Simulation summary

## YTaCo2Sb2 (space group Pmn21)
DFT (r2SCAN) results
electron m* (∥ c): 1.1 m_e
conduction-band effective mass along a: 1.4 m_e
electron effective mass along b: 1.6 m_e

## Na2BSO4F3 (space group P-1)
DFT (r2SCAN) results
effective electron mass at 2° to the ab-plane normal: 0.58 m_e
electron effective mass at 17° from [110]: 0.59 m_e
electron effective mass at 17° from [1−10]: 0.60 m_e

## PbCdMnF6 (space group P-31c)
r2SCAN+U results
ab-plane effective electron mass: 0.64 m_e
electron m* (∥ c): 0.78 m_e

## PbAc2I2 (space group R-3m)
r2SCAN+rVV10 results
ab-plane effective electron mass: 0.28 m_e
electron m* (∥ c): 4.0 m_e